Calculated properties

- aluminium arsenide, interstitial P, charge -1: HSE06 hybrid DFT (remark: from a small supercell, whose images affect the defect strongly) interatomic distance r_P–As (2nd nearest As) 3.09 Å, bond-stretching force constant between phosphorus and its 2nd closest arsenic atom 1.5 eV/Å²